{"formula": "B1 N3 Zn3", "sg": "#176", "xc": "DFT-r2SCAN", "B0 [GPa]": 129}
{"formula": "chromium arsenate (CrAsO4)", "sg": "#63", "xc": "DFT-r2SCAN", "B0 [GPa]": 116}
{"formula": "AgFeO3", "sg": "Pnma", "xc": "r²SCAN+U", "B0 [GPa]": 149}
{"formula": "Rh2 Sn1 Te1", "sg": "#11", "xc": "r²SCAN+rVV10", "B0 [GPa]": 142}
{"formula": "Rb4 Se1 Te1", "sg": "#11", "xc": "r²SCAN+rVV10", "B0 [GPa]": 15}
{"formula": "Al2 Nb1 Ti1", "sg": "#65", "xc": "DFT-r2SCAN", "B0 [GPa]": 138}
{"formula": "barium disilicate (BaSi2O5)", "sg": "#62", "xc": "DFT-r2SCAN", "B0 [GPa]": 58}
{"formula": "K5Th4Ir12Si12", "sg": "Cmmm", "xc": "r²SCAN+rVV10", "B0 [GPa]": 27}
{"formula": "Si4 Tc1 V1", "sg": "#11", "xc": "DFT-r2SCAN", "B0 [GPa]": 195}
{"formula": "Al2 B6 Co14 Ni6 Y1", "sg": "#160", "xc": "DFT-r2SCAN", "B0 [GPa]": 216}
{"formula": "In1 Os3 Sc4", "sg": "#123", "xc": "DFT-r2SCAN", "B0 [GPa]": 145}
{"formula": "Hf17 N11 O19 Ti1", "sg": "#8", "xc": "DFT-r2SCAN", "B0 [GPa]": 199}